First-principles data

HSEsol+SOC gives NiRu5W2 (Amm2) a density of states N(E) averaged over approximately E_F ± 0.2 eV of 0.407 states/eV per atom.
r2SCAN predicts that La2PdCuO6 (R-3) has a density of states N(E) averaged over approximately E_F ± 0.2 eV of 0.403 states/eV per atom.
HSE06 predicts that In3Ga2P2Bi3 (R3m) has a density of states N(E) averaged over approximately E_F ± 0.2 eV of 0.099 states/eV per atom.
WC predicts that InB3N3P (Amm2) has a density of states N(E) averaged over approximately E_F ± 0.2 eV of 0.324 states/eV per atom.